DFT results

Calculations on cubic MgIrCuGa (F-43m, #216) with SG4 yield a bulk modulus of 153 GPa.
Calculations on K2NaInI4 (P2/m) with PBEsol yield a bulk modulus of 15 GPa.
Calculations on rhombohedral Ga7PAs5Sb (R3m, #160) with PBEsol yield a bulk modulus of 67 GPa.
With PBEsol, we obtain for Cd4Zn4S7Se (P3m1) a bulk modulus of 66 GPa.
Calculations on orthorhombic RuCu3Al4 (Cmmm, #65) with PBEsol yield a bulk modulus of 153 GPa.
Calculations on RuCoNi2Si8 (P4/mmm) with PET-OMat-S (machine-learned potential) yield a bulk modulus of 159 GPa.
With HSE06, we obtain for tetragonal La2Rh4NiPtB2 (I4/mmm, #139) a bulk modulus of 177 GPa.
Calculations on trigonal SrMgZn2Si2 (P-3m1, #164) with HSE06 yield a bulk modulus of 58 GPa.
Calculations on orthorhombic LaInAlSn (Pmmm, #47) with PBEsol yield a bulk modulus of 64 GPa.
With PBEsol, we obtain for SrCaSn (F-43m) a bulk modulus of 30 GPa.
Calculations on orthorhombic Y2Au2In (Cmmm, #65) with PET-MAD-S 1.6 (machine-learned potential) yield a bulk modulus of 77 GPa.
Calculations on chalcopyrite copper gallium selenide (at 1 GPa) with PBEsol yield a bulk modulus of 75 GPa. When CuGaSe2 (chalcopyrite, I-42d) at ambient pressure is measured, the bulk modulus is 71 GPa.